Compound, Symmetry, Case, Theory, Remark, Result
MgO, Fm-3m, "Ga on Mg's site next to Ti on Mg's site, charge 0, spin 1/2, about C2v symmetry, nucleus: Mg with 6 O at 2.01 to 2.12 Å, 5.0 Å from the atom with the most spin, mean of 2 alike", DD-PBE0 on HSE06 geometries, this charge is never the stable one; the isotropic part lacks core polarization, ²⁵Mg isotropic hyperfine coupling constant 0.88 MHz; axial component b of the ²⁵Mg hyperfine tensor (A_∥ = A_iso + 2b) -0.04 MHz
Ni2Si (dinickel silicide), No. 62, "interstitial P (P_i) diffusion, ground state P on a Si site with the Si kicked out, highest saddle point for migration along [010], P coordinated by 5 Ni and 2 Si, host Ni displaced from lattice sites", r²SCAN, -, "ħω of P (softer of two modes perpendicular to the path, fixed host) 43 meV; higher vibrational energy ħω of P perpendicular to the migration path (host atoms fixed) 64 meV"
"bare GaAs(110) following chlorine adsorption, 3.0 × 10¹⁴ cm⁻² Cl added", -, "removal of one surface atom as GaCl(g), 1.35 nm² surface cell", HSE06//r2SCAN+rVV10, "not checked against measurements; a rebuilt layer, which a real surface needn't reach; an upper bound", "removal energy of the most easily removed site found, with surface species providing any ligands 2.22 eV"
Ir monomer on Pd(111), -, -, GGA-PBEsol, the same calculation in r2SCAN+rVV10 missed its lab check on metal adatoms, "E_ads (vs. isolated atom, negative = bound) -5.146 eV"
zinc blende AlN with C on 4.17% of the anion sites and O on 4.17% of the anion sites, -, "σ = 0, Al48C2N44O2 supercell", LDA, not checked against measurements, cell length a 4.351 Å
perovskite SrHfO3 supercell of 8 formula units with 1 Hf replaced by In and another 1 by Ta, -, "lowest-energy arrangement identified, zero stress, space group P-1", r2SCAN+rVV10, not checked against measurements, average In–ligand bond length 2.140 Å; smallest nearest-neighbor distance around In 2.114 Å; effective coordination number of In 5.9; maximum displacement of indium atoms from their ideal sites 0.00 Å; maximum displacement of oxygen atoms from their ideal sites 0.43 Å
amorphous In-Ga-Zn-O (In:Ga:Zn = 3:1:1), -, "O atom (bonded to 1 In, 2 Ga and 1 Zn; to 1 In, 1 Ga and 1 Zn without the defect; 3.71 Å from the defect) at interstitial H (charge -1; as a hydroxyl; nearest metals Ga at 2.4 Å, In at 2.5 Å, In at 2.6 Å, Ga at 2.9 Å and In at 3.1 Å)", r²SCAN, "such values missed their lab check; a learned potential made the glass; it may ionize in a larger cell; metals trap two of the electrons, and in HSE06 such forms are almost never as stable as charge +1; includes a lasting rearrangement of the glass", oxygen-17 quadrupolar coupling C_Q 2.76 MHz; quadrupolar asymmetry 0.36
bare (111)-oriented nickel surface, -, "surface Ni atom (bonded to 9 Ni, and to Cl and Mo of the adsorbate; 0.1 Å above the adsorbate-free surface's top heavy atom; one of 2 alike) beside the adsorbed product of the step MoCl5 → MoCl4* + Cl*, surface concentration Γ = 1.20 nm⁻²", PBEsol ΔSCF on r2SCAN+rVV10 geometries, "its lab check passed, but had no case like this; the product may have lower forms; about the mean of a spin-split line", binding energy offset of the nickel 2p3/2 photoemission peak from the substrate's own peak -0.12 eV
amorphous InZnO_x (In/Zn = 5/1), -, "mean spectrum of 56 random O atoms, defects: none, broadening: 1 eV, energy calibration: ZnO peak (expt.)", r2SCAN with a full core hole, such values missed their lab check; a learned potential made the glass, leading-edge position of the O K-edge XAS at σ_abs = 0.25 Mb 531.43 eV; spectral centroid E_c of the oxygen K-edge absorption in the range 528 to 548 eV 538.28 eV; O K-edge XAS peak position (1st of 2 peaks) 533.3 eV; O K-edge XAS peak position (peak 2 of 2) 537.9 eV
4H-silicon carbide, -, "complex formed by a Ga-on-Si substitution and a Mg-on-Si substitution, 4H polytype, charge -1, spin 1, on the hexagonal site of Si and the quasi-cubic site of Si, about C1 symmetry, nucleus: Ga with 4 C at 1.98 to 1.99 Å, part of the defect, 1.98 Å from the atom with the most spin", r2SCAN on HSE06 geometries, the ground state is unsure; the isotropic part lacks core polarization; in a test radical the isotropic part was over 25% off the all-electron value, isotropic hf interaction constant a of ⁶⁹Ga -48.5 MHz; axial hyperfine coupling constant b of ⁶⁹Ga (with A∥ = a + 2b) 2.24 MHz
HfSiO4, I41/amd, "P on Si's site next to a vacancy of O, charge 0, spin 1/2, about Cs symmetry, nucleus: Hf with 7 O at 2.11 to 2.28 Å, 3.58 Å from the atom with the most spin", PBEsol on HSE06 geometries, this charge is never the stable one, Voronoi spin population of the atom 0.197 electrons
rhombohedral lanthanum aluminate, No. 167, "Fe-on-Al substitution, net magnetization 5 μB (q = 0), 4 μB (q = -1)", DD-r2SCAN, -, ΔQ in the one-dimensional configuration coordinate diagram (0/-1) 1.98 amu^½ Å; largest shift in atomic position between the relaxed 0 and -1 charge states 0.09 Å
amorphous-phase Ga2O3, -, "O atom (bonded to 3 Ga; to 4 Ga without the defect; 2.32 Å from the defect) at an O vacancy (charge 0; the missing O was bonded to 3 Ga; nearest metals Ga at 1.7 Å, Ga at 1.7 Å, Ga at 2.1 Å, Ga at 3.1 Å and Ga at 3.2 Å)", r²SCAN, such values missed their lab check; a learned potential made the glass, oxygen-17 quadrupolar coupling C_Q 4.46 MHz; quadrupolar asymmetry 0.28
an interstitial H2 molecule in amorphous In2O3, -, mean over sites beside voids, DD-PBE0, a learned potential made the glass; not checked against measurements, minimum energy barrier for one H2 hop to another site at charge 0 0.69 eV
monoclinic ZrO2(-111) hydroxylated to 4.5 bridged OH groups/nm², -, "surface Zr atom (bonded to 6 O, and to Cl of the adsorbate; 1.5 Å below the adsorbate-free surface's top heavy atom; one of 2 alike) beside intact adsorbed HfCp2Cl2, surface concentration Γ = 0.75 nm⁻²", r2SCAN+rVV10, "partly dissociated, with a bond stretched by over 18%; at best metastable, as a reacted form is lower; a bond of the surface opens", smallest bonded Zr–O distance 2.05 Å; longest Zr–O bond length 2.30 Å; Zr–Cl bond length to the adsorbate 2.78 Å
amorphous HfO2 on amorphous In3GaZn2O8, -, "O atom (bonded to 1 H at 0.98 Å, 1 Zn at 1.99 Å and 1 Hf at 2.12 Å; bonded to the added H; 0.1 Å into the amorphous HfO2 from the interface) at an O vacancy with added 2 H (charge +4; at the interface) in a stack", HSE, one small model of the interface; includes a wider rearrangement of the stack; the passivant doesn't stay bonded at the defect, ground-state O partial charge from intrinsic atomic orbitals -0.94 e